We ran r²SCAN on the (110) surface of Nb2Ru3Al (space group P4/mmm) (4.4 Å film) and found that its density of states within about 0.2 eV of the Fermi energy is 0.775 states/eV per atom. When substitutional cadmium on the aluminum site (site 1 of 3) in Al10Cu4Ru (space group I4/mmm) (1 in 20) is calculated with r2SCAN+SOC, the density of states within about 0.4 eV of the Fermi energy is 0.356 states/eV per atom. We ran r²SCAN on neutral interstitial copper in VKS2O8 (space group C2/m) (36-atom cell, from the pure elements) and found that its defect formation enthalpy ΔH_f is 1.89 eV. When Ca4Ag4Te4ICl3 (space group Cm) is calculated with rev-vdW-DF2, the mean atomic volume is 28.5 Å³ per atom.